Computed values

Q: What does r²SCAN give for Ti6Ge2Sb [P-62m]?
A: The interband ε2 (3 eV) is 16 and the interband ε2 (5 eV) is 12.

Q: What does r²SCAN give for BaAg₂Sn₂ [I4/mmm, no. 139]?
A: The interband ε2 (3 eV) is 7.9 and the interband ε2 (5 eV) is 5.8.

Q: What does r²SCAN give for LaNi₃PdGa [P2/m, no. 10]?
A: The interband ε2 (0.5 eV) is 89, the interband ε2 (0.75 eV) is 59, the interband ε2 (1 eV) is 43, the interband ε2 (1.25 eV) is 37, the interband ε2 (1.5 eV) is 30 and the interband ε2 (2 eV) is 21.

Q: What does r²SCAN+U give for EuMn₂O₅ [Pbam, no. 55]?
A: The interband ε2 (3 eV) is 4.2 and the interband ε2 (5 eV) is 5.0.